trigonal BaSrAl4O8 (P-31m) by HSE → lattice constant a 5.269 Å, lattice constant c 7.929 Å, density 4.014 g/cm³, mean distance to the nearest neighbour 1.899 Å
1T-HfS2, uniaxial strain ε = -2% along [0001] by TASK → hole mass (harmonic mean over directions) 0.892 m_e
cubic perovskite BaSiO3 by GAM → shear modulus (Hill average) 104.2 GPa, Young's modulus (Hill average) 257.5 GPa, elastic constant C11 214.5 GPa, elastic constant C12 135.8 GPa, elastic constant C44 195.2 GPa
tetragonal Mn3Si4 (I4/mmm), ferromagnetic by GGA-PBEsol → density of states within about 0.4 eV of the Fermi level 0.627 states/eV per atom, spin polarisation near the Fermi level -11.32 %
trigonal Ag2Cr2TiSe6 (P-31m) by GGA-PBEsol → energy of formation -0.51 eV per atom
InAl4PAs4 (R3m) by MACE-MPA-0 (machine-learned potential) → volume 23.8 Å³ per atom
tetragonal BaSrCa2As2O (I4mm) by GGA-PBEsol → calculated smallest direct gap 0.644 eV
monoclinic In5P3As2 (C2) by r²SCAN → volume 26.8 Å³ per atom
orthorhombic Cu4CdHgBr8 (Amm2) by GGA-PBEsol → shear modulus (Hill average) 7.50 GPa, Young's modulus (Hill average) 19.97 GPa, median energy of the optical transitions 4.156 eV, Poisson's ratio (Hill average) 0.331, longitudinal speed of sound in a polycrystal 2.335 km/s
rhombohedral Na8SF6 (R-3) by SCAN (remark: doubtful: it includes the strain energy of another functional's geometry) → energy of formation -2.52 eV per atom
tetragonal FePt2Ni (P4/mmm), (001) biaxial strain, ε = +1.5% by GGA-PBEsol → density of states within about 0.2 eV of the Fermi level 0.876 states/eV per atom, mean Fermi velocity 3.251 10⁵ m/s, spin polarisation near the Fermi level -56.33 %, largest spin moment on one atom 3.187 μB, energy relative to the unstrained cell 5.728 meV/atom, mean in-plane stress, positive in tension 4.411 GPa
hexagonal NbAuAl (P63/mmc) by r²SCAN → calculated band gap 0.00 eV
tetragonal AgH4WNTe4 (I-4) by HSE06+D3 → calculated band gap 1.09 eV
As5P, sheet, under an in-plane biaxial strain of +3% by GGA-PBEsol → energy relative to the unstrained cell 15.99 meV/atom, mean in-plane stress, positive in tension 1.988 N/m
Ni5Sn2 (P4/mmm) by GGA-PBEsol → volume 13.8 Å³ per atom
ZrCd2Sb (I-4m2), on the lattice of ZrZn2Sb by PET-OMAD-S (machine-learned potential) → shear modulus (Hill average) 75.33 GPa, Young's modulus (Hill average) 198.8 GPa, elastic constant C11 253.4 GPa, elastic constant C12 193.4 GPa, elastic constant C13 126.8 GPa, elastic constant C33 258.4 GPa
monoclinic C4Cl6Ge2O4Ru (P21/c), P = 1 GPa by HSE06+D3 → longest distance from O to its first shell of neighbours 1.132 Å, change in volume -9.213 %
orthorhombic MnFeGe (Pmmn), (001) biaxial strain, ε = +2.4% by LDA → net moment 1.49 μB per atom
monoclinic Ga3Al5PAs7 (Pm), uniaxial strain ε = -0.8% along [001] by PET-OMAD-S (machine-learned potential) → volume 22.4 Å³ per atom
scheelite-type HfGeO4, (110) biaxial strain, ε = +2.4% by r2SCAN+rVV10 → median energy of the optical transitions 9.824 eV, energy relative to the unstrained cell 12.70 meV/atom, mean in-plane stress, positive in tension 8.759 GPa
YBr3 (R-3) by LDA (VWN) → mean electron mass 1.82 electron masses
trigonal CuAuNiSn2 (P3m1), same cell size and shape as CuAuAgSn2 by GGA-PBEsol → calculated band gap 0.00 eV
hexagonal La3CuTiSe7 (P63) by r2SCANh → calculated smallest direct gap 2.277 eV
BaCdGeS4 (P21/m) by TASK → hole mass (harmonic mean over directions) 1.063 m_e, median energy of the optical transitions 7.518 eV